| compound | space group | case | functional | remark | result |
|---|---|---|---|---|---|
| (10-11) TcZr8 surface | R-3 | - | DFT-r2SCAN | - | workfunction 3.41 eV |
| CrP | P-6m2 | spin-orbit: if heavy | phonons alone in r²SCAN, at 300 K | - | resistivity due to electron-phonon scattering at 300 K 21.42 μΩ-cm; r2SCAN electron mean free path at 300 K, including any spin-orbit correction 5.6 nm |
| CdDyNi4 | F-43m | - | DFT-r2SCAN | - | intermediate-to-maximum principal plasma frequency ratio 1; integrated solar absorptance A_sol of an optically flat surface 38 %; visible light transmittance of a film 10 nm thick 29 %; LSPR quality factor −ε′/ε″ (λ = 633 nm) 0.61; reflectance R at λ = 633 nm 67 %; difference in %R between polarizations (λ = 633 nm) 0 points |
| Pb5Cu2Se6 | R-3m | - | DFT-HSE06 | without spin-orbit coupling | computed band-gap energy 0.34 eV |